Simulation summary

## Al at a (10-13)[1-210] STGB in hcp Ru, solute coverage 1.5 atoms/nm²
DFT (PBEsol) results
remark: the same calculation in r2SCAN missed its lab check
segregation energy from its most stable site in bulk Ru (negative if bound) (most stable site): -0.55 eV